{"formula": "Cu3F12Rb2Sr", "sg": "C2/m", "xc": "r2SCAN", "theoretical band gap E_g [eV]": 0.00}